DFT results

When AlCa₂Pd [R3m] is calculated with r2SCAN+rVV10, the unscreened plasma energy of free electrons is 4.82 eV, the least unscreened plasma energy over polarisations is 4.44 eV, the lowest plasmon is 8.76 eV, the plasmonic quality −ε1/ε2 at 633 nm is 2.0, the sunlight absorbed by an opaque piece is 27 % and the daylight through a 10 nm film is 61 %.
We ran r2SCAN on Cu₃Hf₂Pd₃ [R32] and found that its unscreened plasma energy of free electrons is 3.77 eV, its least unscreened plasma energy over polarisations is 3.59 eV, its lowest plasmon is 10.79 eV, its sunlight absorbed by an opaque piece is 50 %, its daylight through a 10 nm film is 18 % and its width of hyperbolic range is 0.00 eV.
We ran r2SCAN on Ga₄Y₃Zn₄ [Immm] and found that its unscreened plasma energy of free electrons is 3.20 eV, its least unscreened plasma energy over polarisations is 2.76 eV, its lowest plasmon is 13.93 eV, its sunlight absorbed by an opaque piece is 44 %, its daylight through a 10 nm film is 17 % and its width of hyperbolic range is 0.00 eV.
When Au₄La₅Zn [P4/mmm] is calculated with r2SCAN, the unscreened plasma energy of free electrons is 4.56 eV, the least unscreened plasma energy over polarisations is 3.90 eV, the lowest plasmon is 11.79 eV, the plasmonic quality −ε1/ε2 at 633 nm is 0.34, the sunlight absorbed by an opaque piece is 37 % and the daylight through a 10 nm film is 30 %.
We ran r2SCAN on AlRuTi [Cmcm] and found that its unscreened plasma energy of free electrons is 3.59 eV, its least unscreened plasma energy over polarisations is 2.87 eV, its lowest plasmon is 18.35 eV, its sunlight absorbed by an opaque piece is 48 %, its daylight through a 10 nm film is 20 % and its width of hyperbolic range is 0.00 eV.
We ran r2SCAN on Ir₆NbTi₅ [Immm] and found that its unscreened plasma energy of free electrons is 3.65 eV, its least unscreened plasma energy over polarisations is 3.42 eV, its lowest plasmon is 13.29 eV, its sunlight absorbed by an opaque piece is 42 %, its daylight through a 10 nm film is 12 % and its width of hyperbolic range is 0.00 eV.
We ran r2SCAN on Al₃Ir₂PdY₃ [P6̄2m] and found that its unscreened plasma energy of free electrons is 3.96 eV, its least unscreened plasma energy over polarisations is 2.83 eV, its lowest plasmon is 15.30 eV, its plasmonic quality −ε1/ε2 at 633 nm is 0.17, its sunlight absorbed by an opaque piece is 40 % and its daylight through a 10 nm film is 27 %.
We ran r2SCAN on Hf₂Ir₃Zr [Cmmm] and found that its unscreened plasma energy of free electrons is 5.71 eV, its least unscreened plasma energy over polarisations is 5.02 eV, its lowest plasmon is 15.29 eV, its plasmonic quality −ε1/ε2 at 633 nm is 0.11, its sunlight absorbed by an opaque piece is 40 % and its daylight through a 10 nm film is 30 %.
We ran r2SCAN on Au₂Ca₅Pt₂ [Cmce] and found that its unscreened plasma energy of free electrons is 2.87 eV, its least unscreened plasma energy over polarisations is 2.79 eV, its lowest plasmon is 10.86 eV, its plasmonic quality −ε1/ε2 at 633 nm is 0.39, its sunlight absorbed by an opaque piece is 43 % and its daylight through a 10 nm film is 40 %.
We ran r2SCAN on L21 Cu₂InTi and found that its unscreened plasma energy of free electrons is 4.46 eV, its lowest plasmon is 13.71 eV, its sunlight absorbed by an opaque piece is 53 %, its daylight through a 10 nm film is 41 % and its mean interband ε2 from 800 to 2500 nm is 17.
When CsCl-type GaRh is calculated with r2SCAN, the unscreened plasma energy of free electrons is 5.28 eV, the lowest plasmon is 19.51 eV, the sunlight absorbed by an opaque piece is 47 %, the daylight through a 10 nm film is 27 % and the mean interband ε2 from 800 to 2500 nm is 17.
We ran r2SCAN on MoTaZr [Imma] and found that its unscreened plasma energy of free electrons is 4.35 eV, its least unscreened plasma energy over polarisations is 3.86 eV, its lowest plasmon is 19.42 eV, its sunlight absorbed by an opaque piece is 37 %, its daylight through a 10 nm film is 12 % and its width of hyperbolic range is 0.00 eV.